DFT results

Calculations on Sn3Sr2BaO9 in P-3m1 with PBEsol yield an orientationally averaged effective hole mass (harmonic average) of 1.002 mₑ. Calculations on a sheet of Sb4Se3S3 with PBE yield an orientationally averaged effective hole mass (harmonic average) of 0.549 mₑ. Calculations on CsCl-type AlFe(110) (8.3 Å film) with LDA yield a density of states within about 0.2 eV of the Fermi energy of 1.082 states/eV per atom, an electron spin polarization in an energy window around EF of -60.72 % and a maximum site-projected spin moment of 1.711 μ_B. With PBEsol, we obtain for the Sn_Ga defect (site 1 of 2) in Al2Ga2InAs5 in R3m (16.7% Sn) an a of 4.105 Å, a c-axis length of 50.08 Å, an average distance from the dopant site to its 4 nearest neighbors of 2.662 Å and a volume change per atom of 2.165 %. With PBEsol, we obtain for the neutral V_Si defect (next to 6 Hf and 2 Si) in C49 HfSi2 in Cmcm (30-atom cell) a density of states within about 0.4 eV of the Fermi energy of 0.240 states/eV per atom. With r2SCAN, we obtain for WHfO4 in Pmn21 a volume of 11.9 Å^3/atom. With LDA, we obtain for I substituting for Se (2-fold site) in LiPSe2 in Cc (under +2.4% of biaxial strain in the (100) plane (on the ordered crystal's own axes), 1 in 16) (remark: doubtful: it includes the strain energy of another functional's geometry) a substitution energy of -0.35 eV. With r2SCAN, we obtain for AgKBr2(10-10) in P-3m1 (11.0 Å film) a mean nearest-neighbour (NN) spacing of 2.940 Å, a geometric slab thickness excluding atomic radii of 9.643 Å and a minimum interatomic distance of 2.807 Å.